DFT results

Al2O3 (P63/mmc), at 8 GPa
functional: PET-OMat-S (machine-learned potential)
mean κ_lat (T = 300 K): 18.50 W/m-K
lattice contribution to the thermal conductivity normal to the c axis at 300 K: 18.45 W/m-K
c-axis κ_lat at 300 K: 18.61 W/m-K
mean κ_lat of the monoisotopic crystal at T = 300 K: 18.52 W/m-K
measured: Al2O3 (corundum, R-3c) at ambient pressure: thermal conductivity = 0.3 W/(cm K), or 30 W/(m K) (in the basal plane, 298 K), thermal conductivity = 0.33 W/(cm K), or 33 W/(m K) (along c, 298 K); Al2O3 (sapphire (α), R-3c) at ambient pressure: thermal conductivity = 30 W/(m K) (300 K)

InAl2N3 (Cmc2_1)
functional: PET-OMAD-S (machine-learned potential)
mean κ_lat (T = 300 K): 52.85 W/m-K
mean κ_lat of the monoisotopic crystal at T = 300 K: 53.05 W/m-K